## Al(CH3)3 adsorbed on the bare TiN(100) surface, coverage 0.86 per nm², intact
rev-vdW-DF2 results
remark: the same calculation in r2SCAN+rVV10 missed its lab check; counts from the monomer, though the vapour can be largely dimers
adsorption energy (negative if bound): -1.80 eV

## initially clean Ru(0001) after adsorption of 4.0 O atoms per nm², reaction O(g) → O(surface), 0.76 nm² cell
RPBE//r²SCAN+rVV10 results
remark: r2SCAN+rVV10 missed its lab check
mean reaction energy (from zero up to this coverage): -5.51 eV

## amorphous SiO2 with 4.1 OH per nm², reaction [CHO2]* + MoO2Cl2 → Cl* + [CHO2]MoO2Cl at a full inhibitor layer of HCOOH (bound by HCOOH + OH* → CHO2* + H2O; 4.1 per nm²), 1.45 nm² cell, gas at 10 Pa
transition-state theory on r²SCAN+rVV10 results
remark: not checked against measurements; an unconfirmed saddle; one patch of a glass that a learned potential made; the slab has a lower form; with estimated vibrations
log10 of the net rate per site in s⁻¹, ignoring competing reactions (250 °C): -9.6
log10 of the net rate per site in s⁻¹, ignoring competing reactions (400 °C): -7.5
log10 of the net rate per site in s⁻¹, ignoring competing reactions (550 °C): -6.1

## a-InGaZnO4, O atom (neighbours Ga at 1.77 Å (which has 4 O), Ga at 1.85 Å (4 O), Zn at 2.01 Å (4 O); 3.07 Å from the defect) at an O vacancy holding one H (charge +1; as H on metal; the missing O was bonded to 2 Ga and 1 Zn; nearest metals Ga at 1.8 Å, Zn at 1.8 Å, Ga at 2.9 Å, Zn at 3.8 Å and Ga at 3.9 Å)
LAK ΔSCF on r²SCAN geometries results
remark: not checked against measurements; a learned potential made the glass; without the cell's charged background, about 0.2 eV higher per unit of positive charge
core-level O 1s binding-energy shift (relative to its element's mean in the defect-free film): 0.73 eV

## non-crystalline In–Ga–Zn oxide with [In]:[Ga]:[Zn] = 10:1:1, O atom (neighbours Ga at 1.85 Å (which has 5 O), In at 2.13 Å (5 O), In at 2.20 Å (5 O), In at 2.21 Å (6 O); 2.43 Å from the defect) at interstitial H (charge -1; as H on metal; nearest metals In at 2.0 Å, In at 2.0 Å, In at 2.5 Å, In at 3.0 Å and Zn at 3.1 Å)
LAK ΔSCF on r²SCAN geometries results
remark: not checked against measurements; a learned potential made the glass; usually not the lowest form at this charge; without the cell's charged background, about 0.2 eV higher per unit of positive charge
core-level O 1s binding-energy shift (relative to its element's mean in the defect-free film): -0.08 eV

## zinc-blende boron monophosphide, sodium substituting for boron (Na_B)
HSE06 results
remark: not converged with the cell's size
emission width at 300 K (hole capture at charge -1): 0.28 eV

## one Sr atom on free-standing graphene with a trivacancy
rev-vdW-DF2 on r²SCAN+rVV10 geometries results
remark: the same calculation in r2SCAN+rVV10 missed its lab check; the saddle is unconfirmed
energy relative to the free atom (at the transition state for passing through): -1.23 eV
energy relative to an adatom on the pristine sheet (at the transition state for passing through): -0.29 eV

## (La, Ta) co-doped monoclinic HfO2 (P21/c) with 12.5% La and 12.5% Ta on the cation sites, stress-free, one quasi-random Hf24La4Ta4O64 cell
GGA-PBEsol results
remark: not checked against measurements
mean optical permittivity: 5.11